Computed values

Task: estimate the r²SCAN+rVV10 result for neutral antisite molybdenum on the tungsten sublattice in WMoS3Se [P3m1] (24-atom cell, chemical potentials of the pure elements) (remark: doubtful: it includes the strain energy of another functional's geometry).
Answer: formation energy -0.29 eV

Task: estimate the PBEsol result for hafnium at the niobium position (site 5 of 6) in ordered NbAs0.5P0.5 [Cm] (16.7% Hf-doped).
Answer: lattice constant a 12.07 Å, lattice constant b 3.374 Å, lattice constant c 10.24 Å, mean distance from the doped site to its 6 nearest neighbours 2.624 Å and change in volume per atom 2.030 %

Q: What does PBE give for a (001)-oriented surface of FeB-type manganese monoboride (film thickness 8.2 Å)?
A: The net magnetic moment is 0.80 μB per atom.

Q: What does PET-OMat-S (machine-learned potential) give for the (0001) surface of 4H-Ge [P63/mmc] (20.0 Å film, hydrogen-capped)?
A: The surface energy relative to the bulk and H2 molecules is 0.222 J/m².